DFT results

With DFT-r2SCAN, we obtain for an O atom (bonded to 1 In and 2 Ga; 2.65 Å from the defect) at an O vacancy holding one H (charge +1; as H on metal; the missing O was bonded to 2 In and 1 Ga; nearest metals Ga at 2.0 Å, In at 2.1 Å, In at 2.7 Å, Ga at 3.0 Å and Zn at 3.3 Å) in amorphous InGaZnO4 of low density (5.53 g/cm³) (remark: not checked against measurements; a learned potential made the glass; without the cell's charged background, about 0.2 eV higher per unit of positive charge; with the core hole its sign may differ) an initial-state chemical shift of the O 1s binding energy from its mean in the defect-free film of 0.68 eV and an initial-state O 1s core-level binding energy shift relative to the same atom in the defect-free structure of 0.34 eV.